First-principles data

HISS gives the uranium cobalt silicide UCo5Si3 in P4/mmm, No. 123 (+0.75% (001) biaxial strain) a computed bandgap of 0.0 eV.
GGA-PBEsol gives the Ni-Ag compound NiAg3 in I4/mmm, No. 139 a mean atomic volume of 15 Å³ per atom.
r²SCAN gives the Au-Ag-Bi compound Au2Ag6Bi in Immm, No. 71 (+2.25% [100]/[001] shear strain) an energy difference ΔE with respect to the unstrained lattice of 1.095 meV/atom and a σ_shear of 0.812 GPa.
HSE gives AlTi2C MAX phase (ε_[1-100] = -3%, uniaxial) a computed bandgap of 0.0 eV. In experiments on unstrained AlTi2C (MAX phase, P63/mmc), the band gap is 0 eV (a metal, no gap).
GGA-PBEsol predicts that the barium hafnium selenide BaHfSe3 in Amm2, No. 38 (remark: without LO-TO splitting) has a highest phonon wavenumber at q = 0 (without LO–TO splitting) of 230 1/cm.
PBEsol+D3 gives InLiGeS4 in I-4, No. 82 an E_form of -0.8 eV/atom.
HSE predicts that B1 scandium monoselenide (-4.5% (111) biaxial strain, out-of-plane dimension fixed) has an electronic DOS in a window of about ±0.2 eV centered on the Fermi energy of 0.405 states/eV per atom, an average band velocity magnitude at EF of 9.318 10⁵ m/s, an energy difference ΔE with respect to the unstrained lattice of 57.65 meV/atom and a half-trace of the in-plane stress tensor (compression negative) of -11.17 GPa.
r²SCAN+D3(BJ) gives CSe2 (carbon diselenide) in P4_2/mnm, No. 136 (at 3 gigapascals) a CBM effective mass of 0.65 m₀.